Calculated properties

Calculations on Co3Be2Si [P-3m1] with r²SCAN yield a plasma frequency of 5.30 eV, a rms Fermi velocity of 6.36 ×10⁵ m/s, a resistivity times mean free path of 11.5 ×10⁻¹⁶ Ω m², a lowest plasma frequency of 5.15 eV, a highest plasma frequency of 5.38 eV and a resistivity times mean free path along best axis of 11.3 ×10⁻¹⁶ Ω m².